Simulation summary

In3Al2Sb5 in Imm2, (100) surface, 9.0 Å film
functional: r²SCAN
surface formation energy: 0.5 J/m²